Within LAK, the C_O substitution in the TiN(001)/amorphous HfO2/TiN(001) sandwich containing 5.2 extra O per nm² (electrode plane in contact with the oxide, interface 1, first shell of 1 Hf + 1 Ti, defect coverage 8.6×10¹³ cm⁻²) (remark: one site in one model; the defect moves or rebonds away from this site; includes a wider rearrangement of the stack; not checked against measurements) is found to have an energy of formation with respect to graphite and isolated O2 molecules, with the Fermi level set by the electrode of 6.12 eV.